Computed values

calcium iridium boride (Ca₃Ir₇B₂) (space group #166) was studied in r2SCAN, where its EFG V_zz (B) equals -0.60 ×10²¹ V/m².

amorphous Al2O3 on Ge7Sn was studied in r2SCAN (remark: a learned potential made the glass; this method failed its lab check), where its dielectric layer mass density equals 3.015 g/cm3 and its electronic contribution to the insulator's dielectric constant equals 2.713.

Within r2SCAN + SOC, NiRh₂Pt₅ intermetallic (space group #69) is found to have a μ_orb of Ni (spins ∥ b) of 0.020 μ_B, a μ_orb of Rh (spins ∥ b) of 0.062 μ_B, an orbital magnetic moment of nickel with spins along the a axis of 0.036 μ_B and an orbital magnetic moment of rhodium with spins along the a axis of 0.031 μ_B.

Fe₅Co intermetallic (space group #65) was studied in r2SCAN + SOC, where its anisotropy constant K equals 0.25 MJ/m³, its magnetocrystalline anisotropy energy equals 0.018 meV per magnetic atom, its μ₀H_K equals 0.25 T, its magnetic hardness parameter κ equals 0.22 and its theoretical maximum energy product equals 453 kJ/m³.

Interstitial C in amorphous GeO2 (mean over sites) was studied in HSE06 (remark: this method missed its lab check; a learned potential made the glass; only 3 of 6 sites gave a value), where its ε_vert(-1→0) − E_VBM equals 2.65 eV, its E_c − E_vert(-1→0) equals 2.51 eV, its ε_vert(-2→-1) − E_VBM equals 2.90 eV and its E_c − E_vert(-2→-1) equals 2.27 eV.

Within r2SCAN+rVV10, barium gold phosphide (Ba₈AuP₅) (space group #82) is found to have an EFG V_zz (Au) of 0.33 ×10²¹ V/m², a (V_xx − V_yy)/V_zz at the Au site of 0.00, an absolute value of the nuclear quadrupole coupling constant of gold of 4.31 MHz and a highest ν_NQR(Au) of 2.15 MHz.

sodium silver vanadium fluoride (NaAg₂VF₈) (space group #6) was studied in r2SCAN+rVV10, where its volume per atom equals 12.6 A^3/atom.

CuAuBi intermetallic (space group #164) was studied in r2SCAN+rVV10, where its EFG V_zz (Au) equals -8.83 ×10²¹ V/m² and its (V_xx − V_yy)/V_zz at the Au site equals 0.00.

Within HSE06 + SOC, positive charge carriers (holes) in cubic perovskite YbCsF₃ (remark: The holes are so heavy that they may hop rather than move in bands, which the calculation assumes) is found to have a S at carrier concentration 1e+19 cm⁻³ and T = 900 K of 230 uV/K.

Ca8Mg2Au (space group C2/m) was studied in r2SCAN, where its EFG V_zz (Au) equals -24.0 ×10²¹ V/m² and its (V_xx − V_yy)/V_zz at the Au site equals 0.51.

Within r2SCAN + SOC, holes in HfGa2 (space group I41/amd) (remark: The undoped crystal's own electrons and holes change the coefficient by 10 μV/K or more up to 10²¹ per cm³ at 300 K, up to 10²¹ at 600 K and up to 10²¹ at 900 K, and the second set's often at heavier doping and lower temperature too. Those values hang on the overlap, and on giving electrons and holes the same relaxation time. HSE06 gives these bands no gap) is found to have a (S²σ/τ)_max at T = 300 K of 1.1 ×10¹⁰ W/(m K² s).

Within r2SCAN, lithium silver neptunium selenide (Li₂AgNpSe₄) (space group #10) is found to have a bulk resistivity times mean free path along the axis where the product is largest of 74.5 ×10⁻¹⁶ Ω m².

Within r2SCAN, Ba₂Sr₂Au intermetallic (space group #123) is found to have an EFG V_zz (Au) of 9.00 ×10²¹ V/m² and a (V_xx − V_yy)/V_zz at the Au site of 0.00.

Within r2SCAN+rVV10, Au-197 Moessbauer spectrometry of gold iodide (AuI) (space group #138) is found to have a quadrupole splitting ΔE_Q of Au of -2.86 mm/s, an EFG V_zz (Au) of -26.5 ×10²¹ V/m² and a (V_xx − V_yy)/V_zz at the Au site of 0.33.

Y2TiTe4 (space group C2/m) was studied in r2SCAN, where its Néel temperature equals 38 K.

Within r2SCAN+rVV10 with HSE06 band edges, BiOF(001) [P4/nmm] grown on Gd₃GaO₆(110) [Cmc2₁] (remark: 4f levels left out; this method missed its lab check) is found to have a conduction-band edge of BiOF above that of Gd₃GaO₆ of -2.33 eV.